crystal; space group; theory; result
Eu2Fe2Ge2C; C2/m; DFT (r2SCAN); "partial DOS of Eu 5d states at EF per eV and Eu atom 0.31; partial DOS of Eu 4f states at EF per eV and Eu atom 1.15; partial DOS of Fe 3d states at EF per eV and Fe atom 0.82; partial DOS of Ge 4s states at EF per eV and Ge atom 0.021; partial DOS of Ge 4p states at EF per eV and Ge atom 0.21; partial DOS of C 2p states at EF per eV and C atom 0.13"
Mn4CuS8; F-43m, #216; DFT (r2SCAN); "unscreened Drude ħω_p 2.18 eV; lowest-energy plasmon 20.83 eV; solar absorptance of an opaque sample 59 %; daylight transmittance of a 10 nm film 36 %; average imaginary part of the interband relative permittivity (800–2500 nm) 12"
NiCo3Sc2; P6_3/mmc, #194; DFT (r2SCAN); magnetic moment per atom 0.57 μB/atom
Zn3Zr3Hf2; Immm, #71; DFT (r2SCAN); "interband ε2 at 0.5 eV 64; interband ε2 at 0.75 eV 41; interband ε2 at 1 eV 35; interband ε2 at 1.25 eV 35; interband ε2 at 1.5 eV 29; interband ε2 at 2 eV 23"